| compound | space group | method | result | lab value |
|---|---|---|---|---|
| Pt3Tl4Bi2 | I4/mcm | r2SCAN | G-modulus 21 GPa; elastic modulus (E) 59 GPa | - |
| cubic potassium hexafluorosilicate | - | r2SCAN | density 2.82 g/cm3; signed distance to the hull of all other phases (positive above) -73 meV/atom; cohesive energy E_c 4.71 eV per atom | density = 2.67 g/cm³ (cubic, 290 K) |